Computed values

r2SCAN+rVV10 gives an S atom (in CH3O3S; bonded to 3 O and C) of the adsorbed product of the step OH* + MeSO3H → O3SMe* + H2O on hydroxylated cubic bixbyite Y$_{2}$O$_{3}$(111) (3.1 bridging OH/nm²) (areal coverage of 0.52 per square nanometer) (remark: the product may have lower forms) a min. S-O bond distance of 1.46 Å, a largest bonded S–O distance of 1.47 Å, a d(S–C) of 1.76 Å and a vertical offset Δz from the highest non-H atom of the pre-adsorption surface of 1.3 Å.